compound	case	theory	remark	isotropic ⁶⁹Ga hyperfine coupling [MHz]	principal ⁶⁹Ga hyperfine value (smallest in size) [MHz]	principal ⁶⁹Ga hyperfine value (middle in size) [MHz]	principal ⁶⁹Ga hyperfine value (largest in size) [MHz]
InGaZnO4 in the amorphous phase	Ga atom (neighbours O at 1.80, 1.87, 1.87 and 1.90 Å; nearest metal In at 3.03 Å; 4.41 Å from the defect) at an O vacancy (charge +1; the missing O was bonded to 2 Ga and 1 Zn; nearest metals Ga at 1.1 Å, Zn at 2.1 Å, Ga at 2.8 Å, Ga at 3.0 Å and Ga at 3.2 Å)	HSE06 on r2SCAN geometries	not checked against measurements; a learned potential made the glass; this method's Ga and In couplings were 30 to 70% too small in two measured radicals; the isotropic part lacks core polarization; this form is never the stable one in HSE06	55.4	52.7	52.9	60.6